Simulation summary

- Re5ZrSc2(01-11) surface [R-3m, rhombohedral]: r²SCAN E_surf 2.8 J m⁻²
- Li3Y4AgSe8 [R-3m]: HSE calculated E_gap 2.4 eV
- Cu3Gd11CeSrO24 [P1, triclinic]: HSE (remark: the magnetic order is undecided) largest site-resolved magnetic moment 6.87 μ_B, net magnetization 0.15 T, FM stabilisation energy against the most favourable competing order -2 meV per magnetic atom
- C2F4 [P21/c, monoclinic]: rev-vdW-DF2 crystallographic density Dx 2.14 g/cm^3, energy relative to competing phases 391 meV/atom
- Ti2Ca2SrO7 [Cmc21, orthorhombic]: HSE calculated Eg^dir 3.74 eV, calculated band gap in the presence of spin-orbit coupling 3.68 eV
- PdLa2 [C2/m, monoclinic]: r²SCAN largest site-resolved magnetic moment 0.11 μ_B, net magnetization 0.08 T, unsigned degree of spin polarisation at EF 17 %, FM stabilisation energy against the most favourable competing order 14 meV per magnetic atom
- Ge2SiO6 [Ibam]: r²SCAN+rVV10 formation enthalpy -2.2 eV/atom
- Mo7Ba24PoO48 [P-1, triclinic]: r²SCANh calculated E_gap 3.4 eV
- Ba5B18 [P4/mmm]: r²SCAN+rVV10 compression modulus 65 GPa
- BaCa7Mn15BeP16 [P3m1]: r²SCAN magnetic moment 0.0 μB/atom
- Zn2NiB2F14 [R-3, rhombohedral]: r²SCAN+rVV10 compression modulus 34 GPa
- N-Nb2O5: HSE formation enthalpy -2.8 eV/atom [measured: Nb2O5 (phase not stated): formation enthalpy = -1905.8 kJ/mol]